DFT results

* Pnma GeSe(100) on Pnnm InS(010): r²SCAN+rVV10 with HSE06 band edges valence band offset ΔEv (positive if lower in the substrate) -0.585 eV, conduction band offset ΔEc (positive if lower in the substrate) -1.14 eV
* BaAgP (10-10)/SrTiO3 (100): r²SCAN+rVV10 with HSE06 band edges valence band offset ΔEv (positive if lower in the substrate) 3.35 eV, conduction band offset ΔEc (positive if lower in the substrate) 0.746 eV
* P-4m2 AlInAs2(100) [zincblende (110)] on Pbam Pb3O4(100): r²SCAN+rVV10 with HSE06 band edges valence band offset ΔEv (positive if lower in the substrate) 0.800 eV, conduction band offset ΔEc (positive if lower in the substrate) 0.456 eV
* Ca2Sn (001)/Ag2BaGeS4 (110), coincidence cell 2: r²SCAN+rVV10 with HSE06 band edges valence band offset ΔEv (positive if lower in the substrate) 1.09 eV, conduction band offset ΔEc (positive if lower in the substrate) -0.156 eV
* C2/m BiSe2(10-1) on Fm-3m LaP(100): r²SCAN+rVV10 with HSE06 band edges valence band offset ΔEv (positive if lower in the substrate) -0.771 eV, conduction band offset ΔEc (positive if lower in the substrate) 0.0985 eV
* Nd2O3 (01-11)/BeSe (100): r²SCAN+rVV10 with HSE06 band edges (remark: 4f levels left out) valence band offset ΔEv (positive if lower in the substrate) -2.13 eV, conduction band offset ΔEc (positive if lower in the substrate) -0.189 eV
* Bi2O2Te (101)/KBiS2 (11-20), coincidence cell 2: r²SCAN+rVV10 with HSE06 band edges valence band offset ΔEv (positive if lower in the substrate) 1.14 eV, conduction band offset ΔEc (positive if lower in the substrate) -0.349 eV
* P63mc CdSe(11-20) on Fm-3m Li3Sb(100): r²SCAN+rVV10 with HSE06 band edges valence band offset ΔEv (positive if lower in the substrate) -1.55 eV, conduction band offset ΔEc (positive if lower in the substrate) -1.12 eV
* Ba2ZnSb2 (110)/Y6WO12 (11-20): r²SCAN+rVV10 with HSE06 band edges valence band offset ΔEv (positive if lower in the substrate) 3.69 eV, conduction band offset ΔEc (positive if lower in the substrate) -0.107 eV
* PtO2 (100)/rhombohedral BaTiO3 (11-20): r²SCAN+rVV10 with HSE06 band edges valence band offset ΔEv (positive if lower in the substrate) 1.03 eV, conduction band offset ΔEc (positive if lower in the substrate) -0.526 eV
* Zr2N2S (0001)/Ge (111): r²SCAN+rVV10 with HSE06 band edges valence band offset ΔEv (positive if lower in the substrate) -1.09 eV, conduction band offset ΔEc (positive if lower in the substrate) -0.332 eV
* VFeSb (110)/CuInS2 (110): r²SCAN+rVV10 with HSE06 band edges valence band offset ΔEv (positive if lower in the substrate) 0.780 eV, conduction band offset ΔEc (positive if lower in the substrate) 1.04 eV
* hexagonal MoS2 (0001)/tetragonal GeO2 (100), coincidence cell 2: r²SCAN+rVV10 with HSE06 band edges valence band offset ΔEv (positive if lower in the substrate) 3.36 eV, conduction band offset ΔEc (positive if lower in the substrate) 1.05 eV
* RbI (100)/Bi2Te2S (0001): r²SCAN+rVV10 with HSE06 band edges valence band offset ΔEv (positive if lower in the substrate) -0.763 eV, conduction band offset ΔEc (positive if lower in the substrate) 3.61 eV
* InGaP2 (112) [zincblende (110)]/CuAlS2 (101), coincidence cell 2: r²SCAN+rVV10 with HSE06 band edges valence band offset ΔEv (positive if lower in the substrate) 0.501 eV, conduction band offset ΔEc (positive if lower in the substrate) -0.853 eV
* RbCl (100)/AgScSe2 (0001), coincidence cell 2: r²SCAN+rVV10 with HSE06 band edges valence band offset ΔEv (positive if lower in the substrate) -3.27 eV, conduction band offset ΔEc (positive if lower in the substrate) 1.68 eV